{"compound": "BeV2O6", "space_group": "C2", "system": "neutral vanadium self-interstitial, supercell size: 36 atoms", "method": "r²SCAN", "total magnetic moment per cell [Bohr magnetons]": 5}
{"compound": "Cs2MoO2S2", "space_group": "C2/c", "system": "(001) facet, 4.4 Å slab", "method": "optB86b-vdW+U", "remark": "doubtful: it includes the strain energy of another functional's geometry", "surface energy [J m-2]": 0.23}